Calculated properties

Formula, Case, Method, Remark, ⟨σ_ion v⟩ for Maxwellian electrons at kT_e = 2 eV [m³/s], ⟨σ_ion v⟩ for Maxwellian electrons at kT_e = 3 eV [m³/s], ⟨σ_ion v⟩ for Maxwellian electrons at kT_e = 5 eV [m³/s], ⟨σ_ion v⟩ for Maxwellian electrons at kT_e = 10 eV [m³/s]
gaseous ReS3, name: rhenium trisulfide, binary-encounter-Bethe (BEB) theory on G0W0 levels//ωB97X-D3(BJ), not checked against measurements, 6.9e-16, 5.2e-15, 3.1e-14, 1.4e-13